Al3 Co1 Ni2 [Cmmm], neutral Al-site vacancy (next to 2 Co and 6 Ni), 24-atom host supercell, chemical potentials taken from the elemental phases
functional: PBE
defect formation enthalpy ΔH<sub>f</sub>: 2.63 eV